DFT results

Sc4CO2N [I4/mmm]
functional: DFT (r2SCAN)
heat of formation: -2.5 eV per atom

SnIn₃Ti₁₂ [Pmmm, no. 47]
functional: DFT (r2SCAN)
average atomic basin volume of titanium from Bader analysis: 15.1 Å3
average atomic basin volume of indium from Bader analysis: 27.8 Å3
average atomic basin volume of tin from Bader analysis: 29.3 Å3

Mo₂CaSi₂C [P4/mmm, no. 123]
functional: DFT (r2SCAN)
heat of formation: -0.3 eV per atom

Cu₃Se₈ [R3̄, no. 148]
functional: DFT (r2SCAN)
bare conduction-electron plasma energy E_p: 3.57 eV
minimum unscreened ħω_p over polarizations: 3.46 eV
position of the lowest plasmon resonance: 19.80 eV
solar absorptivity of the opaque material: 54 %
luminous transmittance T_lum for a 10 nm thin film: 56 %
width of the hyperbolic region: 0.00 eV

dihafnium silicide [P6₃/mmc, no. 194]
functional: DFT (r2SCAN)
mean ε2 over 800–2500 nm (interband only, no Drude term): 51

AuK₅PoO₂ [P4/mmm, no. 123]
functional: r2SCAN+rVV10
K 3p PDOS per atom integrated over occupied states: 6.0
occupied K 3p band center relative to the valence band maximum: -13.82 eV
Au 5d PDOS per atom integrated over occupied states: 9.4
occupied Au 5d band center relative to the valence band maximum: -3.54 eV
Po 6p PDOS per atom integrated over occupied states: 5.2
occupied Po 6p band center relative to the valence band maximum: -0.98 eV

C₂₀H₁₃I [R3̄, no. 148]
functional: r2SCAN+rVV10
Bader partial charge averaged over C sites: -0.03 e
Bader partial charge averaged over H sites: 0.05 e
Bader partial charge averaged over I sites: 0.05 e

FeNbSi [P2₁/m, no. 11]
functional: DFT (r2SCAN)
average atomic basin volume of niobium from Bader analysis: 13.9 Å3
average atomic basin volume of iron from Bader analysis: 12.2 Å3
average atomic basin volume of silicon from Bader analysis: 15.4 Å3

IrCoV₂ [P4/mmm, no. 123]
functional: DFT (r2SCAN)
reflectivity (450 nm): 64 %
reflectivity (550 nm): 65 %
reflectivity (633 nm): 66 %
reflectivity (650 nm): 66 %

Pd₂Y₅Te₂ [Cmce, no. 64]
functional: r2SCAN+rVV10
position of the reflectivity dip: 520 nm
dip reflectance: 26 %

C₈H₄F₄O [P2₁/c, no. 14]
functional: r2SCAN+rVV10
average volume per atom: 10 A^3/atom

RuNiSrAs₂ [I4̄m2, no. 119]
functional: DFT (r2SCAN)
Bader partial charge averaged over Sr sites: 1.42 e
Bader partial charge averaged over Ni sites: 0.06 e
Bader partial charge averaged over Ru sites: -0.19 e
Bader partial charge averaged over As sites: -0.65 e